Calculated properties

| compound | space group | system | method | remark | result |
|---|---|---|---|---|---|
| ZrVC | No. 11 | - | GAM | - | density of states within about 0.2 eV of the Fermi level 0.833 states/eV per atom |
| Ag3SbS2Se2 | No. 5 | - | r²SCAN | doubtful: the gap is so narrow that the bands may be inverted | hole mass (harmonic mean over directions) 0.490 m_e |
| V2Te | I4/mmm | - | PET-OMat-S (machine-learned potential) | without LO-TO splitting | highest zone-center phonon 218 cm-1 |
| Cs2ClBr | No. 123 | - | PBEsol | - | static dielectric constant 6 |
| SrTl2P2 | No. 12 | - | r²SCAN | - | density 6.643 g/cm³; mean distance to the nearest neighbour 2.788 Å; mean distance from Tl to its 4 nearest neighbours 2.746 Å |
| Ba2Rh2Si3Ge3 | No. 5 | uniaxial ε_[001] = -2.25%, ε⊥ = 0 | r²SCAN | - | mean distance to the nearest neighbour 2.608 Å; shortest distance from Si to its first shell of neighbours 2.379 Å; longest distance from Si to its first shell of neighbours 2.684 Å |
| Fe5Co3 | No. 155 | - | PET-OMat-S (machine-learned potential) | - | volume 12 Å³/atom |
| Nb | No. 70 | +0.75% biaxial strain parallel to (010) | PET-OMAD-S (machine-learned potential) | - | energy relative to the unstrained cell 1.050 meV/atom; mean in-plane stress, positive in tension 1.208 GPa |